Calculated properties

[the study of adsorption in HSE06 (starting from r2SCAN's structures)] HfW (010) in Cmmm: ΔE_ads(CO) at the HSE06 level = -2.994 eV
[r2SCAN] Mg2PdAg (001) in P4/mmm: ΔE_OH* (r2SCAN) = -1.59 eV
[the study of adsorption in the RPA (on RPBE's orbitals and structures)] Pd5Cu2Sb (001) in I4/mmm: RPA site-preference energy of CO (top minus best other site) = 0.33 eV, ΔE_RPA (top − best non-top site) for H adsorption = 0.70 eV
[r2SCAN] HfZr2O in C2/c, (011) surface: workfunction = 3.28 eV
[r2SCAN] Cu6InO8 in Fm-3m: crystal density = 5.42 g cm⁻³, energy above the convex hull of competing phases = 15 meV per atom, crystal binding energy relative to isolated atoms = 4.15 eV atom⁻¹, density of states at the Fermi level = 0.15 per eV per atom
[r2SCAN] YTa3N6 in P21/m: crystal density = 11.10 g cm⁻³, energy above the convex hull of competing phases = 152 meV per atom, crystal binding energy relative to isolated atoms = 6.96 eV atom⁻¹, density of states at the Fermi level = 0.05 per eV per atom
[r2SCAN+rVV10] La2Ni2In in Pbam: mean atomic volume = 22.5 A^3/atom
[r2SCAN] ErHf3N4 in Pm-3m: bulk elastic modulus = 258 GPa